Computed values

Task: estimate the DFT-HSE06 result for KYZrO4 in Pmmn.
Answer: calculated least direct gap 5.91 eV